Computed values

r2SCAN + Landauer transport gives the Σ29 (423)[11-2] symmetric tilt grain boundary in fcc Al (remark: this method missed its lab check) a specific resistance of 0.430 fΩ m², a mean electron reflection probability of 37.5 % and a Landauer conductance per area of 0.8718 ×10¹⁵ S/m².
PBEsol + Landauer transport predicts that the Σ29 (730)[001] symmetric tilt grain boundary in bcc Nb (remark: the same calculation in r2SCAN missed its lab check; may depend on the cell's size) has a specific resistance of 0.607 fΩ m², a mean electron reflection probability of 54.0 % and a Landauer conductance per area of 0.8888 ×10¹⁵ S/m².
PBEsol + Landauer transport predicts that the hcp Ru(10-10) / 6.9 F atoms per nm² / hcp Ru(10-10) junction (listed from the bottom up, close-packed rows parallel) (remark: the same calculation in r2SCAN missed its lab check on sharp joins of pure metals; an idealized interface; a lower structure may exist) has a specific resistance of 0.709 fΩ m², a mean electron reflection probability of 50.0 % and a Landauer conductance per area of 0.7050 ×10¹⁵ S/m².
PBEsol with spin–orbit coupling + Landauer transport gives the fcc Ir(111) / 3.5 O atoms per nm² / fcc Ir(111) junction (listed from the bottom up, close-packed rows parallel, the two leads aligned) (remark: the same calculation in r2SCAN missed its lab check on sharp joins of pure metals; an idealized interface) a specific resistance of 0.298 fΩ m², a mean electron reflection probability of 35.1 % and a Landauer conductance per area of 1.175 ×10¹⁵ S/m².
PBEsol + Landauer transport gives the metal/barrier/metal stack of fcc Ir(111), 4 atomic planes of NaCl-structure TaC(001), and fcc Ir(111) (bottom layer first, near-coincidence cell with 15, 10 and 15 surface unit cells, strain no more than 2.4%, twist angles between neighbouring crystals' close-packed directions θ_1 = 4°, θ_2 = 4°, parallel lead orientations (no twin)) (remark: the same calculation in r2SCAN missed its lab check on sharp joins of pure metals; an idealized interface) a specific resistance of 2.99 fΩ m², a mean electron reflection probability of 85.0 % and a Landauer conductance per area of 0.2846 ×10¹⁵ S/m².
LAK + Landauer transport gives the Σ13 (510)[001] symmetric tilt grain boundary in C11b MoSi2 (remark: the same calculation in r2SCAN missed its lab check on pure metals' clean boundaries; sensitive to the cell, as the crystal has few channels) a specific resistance of 10.9 fΩ m², a mean electron reflection probability of 52.3 % and a Landauer conductance per area of 0.04808 ×10¹⁵ S/m².
r2SCAN + Landauer transport predicts that the Σ5 (201) twin boundary in B20 CoSi (remark: this method missed its lab check on pure metals' clean boundaries; sensitive to the cell, as the crystal has few channels; may not be converged) has a specific resistance of 194 fΩ m², a mean electron reflection probability of 92.7 % and a Landauer conductance per area of 0.004787 ×10¹⁵ S/m².
PBEsol + Landauer transport predicts that the stacking fault on (1 1 0) with displacement vector 1/4[1 -1 1] in C11b WSi2 (remark: the same calculation in r2SCAN missed its lab check on pure metals' clean boundaries; sensitive to the cell, as the crystal has few channels) has a specific resistance of 21.7 fΩ m², a mean electron reflection probability of 74.9 % and a Landauer conductance per area of 0.03453 ×10¹⁵ S/m².
PBEsol + Landauer transport gives the fcc Cu(111) / 3 N atoms per nm² / fcc Cu(111) junction (listed from the bottom up, close-packed rows parallel, the two leads aligned) (remark: the same calculation in r2SCAN missed its lab check on sharp joins of pure metals; an idealized interface) a specific resistance of 0.532 fΩ m², a mean electron reflection probability of 37.2 % and a Landauer conductance per area of 0.6999 ×10¹⁵ S/m².
LAK + Landauer transport predicts that the Rh/Rh via interface, fcc (111) on both sides, with 12.4 H atoms/nm² at the interface (aligned leads with parallel close-packed rows, layers given bottom to top) (remark: the same calculation in r2SCAN missed its lab check on sharp joins of pure metals; an idealized interface) has a specific resistance of 0.101 fΩ m², a mean electron reflection probability of 18.2 % and a Landauer conductance per area of 1.812 ×10¹⁵ S/m².
r2SCAN + Landauer transport predicts that the Σ9 (771)/(-5-57)[1-10] asymmetric tilt grain boundary in rock-salt TiN (remark: this method missed its lab check on pure metals' clean boundaries; a lower structure may exist; may not be converged) has a specific resistance of 1.40 fΩ m², a mean electron reflection probability (incident from the (771) grain) of 63.6 %, a mean electron reflection probability (incident from the (-5-57) grain) of 64.9 % and a Landauer conductance per area of 0.4601 ×10¹⁵ S/m².
PBEsol + Landauer transport gives the bcc W(110) / CsCl-type IrAl(110) junction (listed from the bottom up, matched at 4:2 surface cells, strained by up to 2.9%, close-packed rows parallel) (remark: the same calculation in r2SCAN missed its lab check on sharp joins of pure metals; an idealized interface) a specific resistance of 8.62 fΩ m², a mean electron reflection probability (incident from the lower W) of 90.4 %, a mean electron reflection probability (incident from the upper IrAl) of 71.4 % and a Landauer conductance per area of 0.09386 ×10¹⁵ S/m².
r2SCAN + Landauer transport predicts that the asymmetric 50.1° grain boundary (2 -3 0)/(-2 8 -7) (Σ39) in CsCl-type RhAl (remark: this method missed its lab check on pure metals' clean boundaries) has a specific resistance of 4.30 fΩ m², a mean electron reflection probability (incident from the (2 -3 0) grain) of 64.7 %, a mean electron reflection probability (incident from the (-2 8 -7) grain) of 64.1 % and a Landauer conductance per area of 0.1498 ×10¹⁵ S/m².
r2SCAN + Landauer transport gives the MoP (10-12) twin boundary (WC type) (remark: this method missed its lab check on pure metals' clean boundaries) a specific resistance of 1.11 fΩ m², a mean electron reflection probability of 44.4 % and a Landauer conductance per area of 0.4009 ×10¹⁵ S/m².
r2SCAN + Landauer transport gives the hcp Ru(0001) / 2 atomic planes of bcc Ta(110) / hcp Ru(0001) junction (bottom/middle/top, surface cell ratio 11:9:11, ε_max = 0.1%, in-plane rotation of close-packed rows between adjacent crystals 5° (lower interface), 5° (upper interface)) (remark: this method missed its lab check on sharp joins of pure metals; an idealized interface) a specific resistance of 1.37 fΩ m², a mean electron reflection probability of 69.8 % and a Landauer conductance per area of 0.5097 ×10¹⁵ S/m².
LAK + Landauer transport gives the (22-45)[1-100] symmetric tilt grain boundary of hcp Hf (remark: the same calculation in r2SCAN missed its lab check; may depend on the cell's size) a specific resistance of 3.63 fΩ m², a mean electron reflection probability of 65.5 % and a Landauer conductance per area of 0.1805 ×10¹⁵ S/m².